interstitial H near the interface of SiO2 on relaxed Si0.25Ge0.75(001), 8.7 Å into the Si0.25Ge0.75 from interface 1, bonded to 1 Ge + 1 Si at charge +1, bonded to 1 Si at charge -1
functional: TASK
remark: one site in one model; a metastable level in HSE06; its depth differs with its charge; the same calculation in HSE06 missed its lab check
+1/0 CTL relative to the Si₀.₂₅Ge₀.₇₅ VBM: 0.47 eV
0/-1 CTL relative to the Si₀.₂₅Ge₀.₇₅ VBM: 0.20 eV